{"compound": "α-PbO2-type TiO2 with 2 Y for Ti and 2 F for O in 8 formula units", "system": "lowest arrangement found, stress-free, space group Cc", "method": "r2SCAN+rVV10", "remark": "not checked against measurements; the α-PbO2-type cell is partly reconstructed; the α-PbO2-type cell's phonons weren't tested", "average Ti bond length [Å]": 1.935, "effective CN of Ti atoms": 5.5, "average Y bond length [Å]": 2.321, "effective CN of Y atoms": 7.6}
{"compound": "dried a-SiO₂ with strained, exposed Si atoms and 1.4 free OH groups per nm²", "system": "C atom (in C6H10; bonded to 2 H and 2 C; one of 2 alike) of reacted 3-hexyne (inserted into a surface Si-O bond), θ = 0.69 nm⁻²", "method": "r2SCAN on r2SCAN+rVV10 geometries", "remark": "one small patch, and a learned potential made the glass; the surface is metastable, as it has a lower form; other products may be lower", "initial-state Bader charge of C (no core hole) [e]": 0.05, "C Bader charge (core-hole state, incl. hole charge) [e]": -1.12, "extra electrons in the adsorbate's Bader volumes with the core hole relative to the ground state (overestimate of charge transfer)": 0.19, "range of initial-state C 1s core-level shifts among like atoms (max − min) [eV]": 0.11}